{"compound": "Mg3Au2Zn", "space_group": "P-3m1", "system": "(0001) surface", "method": "DFT-r2SCAN", "surface formation energy [J m⁻²]": 0.87}
{"compound": "pyrochlore LHO", "system": "(331) slab", "method": "DFT-r2SCAN", "surface formation energy [J m⁻²]": 1.33}
{"compound": "Ni6ScGe4", "space_group": "P-6m2", "system": "(20-21) slab, spin polarisation off", "method": "DFT-r2SCAN", "surface formation energy [J m⁻²]": 1.47}
{"compound": "Al2Co3B2", "space_group": "Cmmm", "system": "(061) slab", "method": "r2SCAN+rVV10", "surface formation energy [J m⁻²]": 2.05}